Sm₃FeSi₂ (#62) / GGA-PBE / energy of formation: -0.54 eV/atom
Pb₅Ge₇ (#5) / LDA (remark: doubtful: it includes the strain energy of another functional's geometry) / energy of formation: 0.21 eV/atom
Ta₂VN₃ (#174) / GGA-PBEsol / energy of formation: -1.22 eV/atom
Rb₃NbO₈ (#121) / GGA-PBEsol / energy of formation: -1.66 eV/atom
CoPt₂Ni (#156) / r²SCAN (remark: doubtful: it includes the strain energy of another functional's geometry) / energy of formation: -0.02 eV/atom
KRuMnAs₂ (#119) / GGA-PBEsol / energy of formation: -0.35 eV/atom
SnNbS₂Se₂ (#156) / PBE+D3(BJ) / energy of formation: -0.57 eV/atom
RuCo3Si8 (C2/m) / r²SCAN (remark: doubtful: it includes the strain energy of another functional's geometry) / energy of formation: -0.36 eV/atom
Tl3InGa2C3 (P-62m) / GGA-PBEsol / energy of formation: 0.78 eV/atom
CdZnSeTe (#160) / r²SCAN / energy of formation: -0.67 eV/atom
Pb2ZrRuO6 (Fm-3m) / GGA-PBEsol / energy of formation: -1.77 eV/atom
Cu₂Al₂SSe₃ (#5) / GGA-PBE / energy of formation: -0.67 eV/atom
Ti₃CuAl₂ (#10) / GGA-PBEsol / energy of formation: -0.30 eV/atom
HfZrMoN₃ (#44) / MACE-MPA-0 (machine-learned potential) / energy of formation: -1.11 eV/atom
SnSi₂GeO₈ (#5) / r²SCAN / energy of formation: -2.32 eV/atom
MoCo₂Al (#225) / r2SCAN+rVV10 (remark: doubtful) / energy of formation: -0.24 eV/atom
rutile PtO₂ / r²SCAN / energy of formation: -0.60 eV/atom; vs measured: PtO2 (phase not stated): formation enthalpy -134 kJ/mol (298 K)
hexagonal Gd₂O₃ / GGA-PBEsol / energy of formation: -3.56 eV/atom; vs measured: Gd2O3 (Ia-3): formation enthalpy -1820 kJ/mol
Co2PI (P-6m2) / PW91 / energy of formation: 0.05 eV/atom
NbTeSe, sheet / MACE-MPA-0 (machine-learned potential) / energy of formation: -0.64 eV/atom
AlBN₂ (#156) / LDA / energy of formation: -1.24 eV/atom
Sc₃B₅N₈ (#156) / PET-OMAD-S (machine-learned potential) (remark: doubtful: it includes the strain energy of another functional's geometry) / energy of formation: -0.55 eV/atom
HfRu₂TiO₈ (#99) / GGA-PBEsol / energy of formation: -2.08 eV/atom
MgSn₂TeO₆ (#225) / TPSS / energy of formation: -1.44 eV/atom